Computed values

Pd3AuSn2 (Pmc21) was studied in DFT (r2SCAN), where its L* equals 78, its a* value equals 2, its yellowness (b*) equals 6 and its C* (CIELAB color) equals 6. Within r²SCAN shifted to the HSE06 gap, Rb2HfO3 (Cmcm) is found to have a static refractive index n(0) of 1.75, a high-frequency relative permittivity of 3.05, a refractive index at 589 nm of 1.77, a static electronic birefringence of 0.044, a birefringence at a wavelength of 589 nm of 0.046 and an Abbe number of 45. Au6Pd5Ca (Cmmm) was studied in DFT (r2SCAN), where its ħω_p equals 4.88 eV, its square root of the mean-square Fermi velocity equals 6.58 ×10⁵ m/s, its interconnect figure of merit ρλ equals 14.9 ×10⁻¹⁶ Ω m², its smallest principal plasma frequency equals 3.99 eV, its maximum plasma energy ħω_p equals 5.34 eV and its product of bulk resistivity and mean free path (ρ_0λ) along the optimal axis equals 12.7 ×10⁻¹⁶ Ω m². Within r²SCAN + spin-orbit coupling, C5H9N2O4P (P21) is found to have a valence-band spin-splitting energy of 0.00 meV and a spin-splitting energy ΔE (CB) of 0.00 meV. Zn4MgSc2Ca (R-3m) was studied in DFT (r2SCAN), where its unscreened free-electron (Drude) plasma energy equals 4.61 eV, its smallest eigenvalue of the unscreened plasma frequency tensor equals 4.48 eV, its lowest plasmon excitation energy equals 12.32 eV, its localised surface plasmon Q factor (−ε_1/ε_2) for 633 nm light equals 0.07, its total solar absorptance of an opaque surface equals 40 % and its light transmittance τ_v of a 10 nm layer equals 29 %. Sn8MnLa4 (Pmm2) was studied in DFT (r2SCAN), where its nearest-neighbour Mn–Sn distance equals 2.64 Å, its shortest Sn–Sn distance equals 2.92 Å and its nearest-neighbour La–Sn distance equals 3.31 Å. Within DFT (r2SCAN), In5CrMg (P4/mmm) is found to have a DOS at the Fermi level of 0.39 per eV per atom. Within r²SCAN+U, Ga2NiGeO6 (C2/c) is found to have a maximum spin moment within an atomic sphere of 1.69 μB. Within DFT (r2SCAN), AlZnCuCa (R3m) is found to have a ħω_p of 5.56 eV, a square root of the mean-square Fermi velocity of 7.89 ×10⁵ m/s, an interconnect figure of merit ρλ of 13.7 ×10⁻¹⁶ Ω m², a smallest principal plasma frequency of 3.63 eV, a maximum plasma energy ħω_p of 6.31 eV and a product of bulk resistivity and mean free path (ρ_0λ) along the optimal axis of 11.2 ×10⁻¹⁶ Ω m². Sc4Pt2AuZn (R-3m) was studied in DFT (r2SCAN), where its Sc 3d PDOS at E_F (states/eV/Sc atom) equals 0.66, its Pt 5d PDOS at E_F (states/eV/Pt atom) equals 0.21, its Au 5d PDOS at E_F (states/eV/Au atom) equals 0.11 and its Zn 3d PDOS at E_F (states/eV/Zn atom) equals 0.011. MgTlCsBr4 (P21/m) was studied in r²SCAN+rVV10, where its electric field gradient (EFG) V_zz at cesium nuclei equals 3.22 ×10²¹ V/m², its asymmetry parameter η of the Cs EFG tensor equals 0.89, its magnitude of e²qQ/h at the Cs site equals 0.267 MHz, its highest zero-field quadrupole resonance frequency of the Cs nuclei equals 0.052 MHz, its electric field gradient (EFG) V_zz at thallium nuclei equals 7.51 ×10²¹ V/m² and its asymmetry parameter η of the Tl EFG tensor equals 0.61. AlGaHf4 (P4/mcc) was studied in DFT (r2SCAN), where its DOS at the Fermi level equals 0.87 per eV per atom. Bi2NiNb4 (I4/mcm) was studied in DFT (r2SCAN), where its bulk modulus B equals 114 GPa. Within DFT (r2SCAN), Zr5Bi3S (P63/mcm) is found to have a magnitude of e²qQ/h at the S site of 3.76 MHz and a highest zero-field quadrupole resonance frequency of the S nuclei of 1.88 MHz. Within DFT (r2SCAN), MnMg2CaSe4 (I4/mmm) is found to have a B/G of 1.56, a longitudinal acoustic velocity of 5.16 km/s, a transverse sound velocity of 3.04 km/s, a mean acoustic wave velocity of 3.36 km/s, a Θ_D of 358 K and a minimum phonon thermal conductivity of 0.80 W/(m·K). InPd6V (P4/mmm) was studied in r²SCAN + spin-orbit coupling, where its magnetocrystalline anisotropy K equals -0.075 MJ/m³ and its magnetocrystalline energy equals -0.057 meV per magnetic atom. TiTlCsBr6 (P312) was studied in hybrid DFT (HSE06), where its theoretical smallest direct band-gap energy E_g,dir equals 2.43 eV, its bandgap calculated with spin–orbit coupling (SOC) equals 2.25 eV and its theoretical smallest direct gap including spin–orbit coupling (SOC) equals 2.31 eV. PdNi8Mo2 (C2/m) was studied in DFT (r2SCAN), where its formation energy equals 0.0 eV/atom. Cs5NaCl6 (C2/m) was studied in r²SCAN+rVV10, where its avg. Bader charge (Cs) equals 0.85 e, its avg. Bader charge (Na) equals 0.90 e and its avg. Bader charge (Cl) equals -0.86 e. SnMnCuSe4 (Imma) was studied in DFT (r2SCAN), where its bulk modulus B equals 67 GPa. Ca3Ga3Ge2 (Cmcm) was studied in DFT (r2SCAN), where its avg. Bader charge (Ca) equals 1.38 e, its avg. Bader charge (Ga) equals -0.58 e and its avg. Bader charge (Ge) equals -1.20 e. PmNdTl2Se4 (P2/m) was studied in r²SCAN+rVV10, where its formation energy equals -1.6 eV/atom. Within DFT (r2SCAN), NbRh2 (Cmmm) is found to have a product of resistivity and electron mean free path along the least favourable axis of 18.4 ×10⁻¹⁶ Ω m². KLi2Bi (Pmmn) was studied in r²SCAN+rVV10, where its formation energy equals -0.6 eV/atom.